Simulation summary

1. B1 PbS: r2SCAN+rVV10 E_form -0.67 eV per atom; vs observed: formation enthalpy -100 kJ/mol, or -0.518 eV/atom (298 K)